{"formula": "CaFe2S4", "sg": "I4/m", "xc": "HSE", "theoretical lowest direct bandgap [eV]": 2.753, "largest on-site spin moment [μB]": 3.759}
{"formula": "fluorite CaF2", "case": "+1.12% shear deformation between [110] and [001]", "xc": "HSE", "theoretical lowest direct bandgap [eV]": 9.574, "energy difference ΔE with respect to the unstrained lattice [meV atom⁻¹]": 0.233, "shear stress component [GPa]": 0.351, "measured": "unstrained CaF2 (fluorite, Fm-3m): smallest direct gap = 11.7 eV (single crystal, Γ15-Γ1 interband transition, above exciton peak, reflection spectra)"}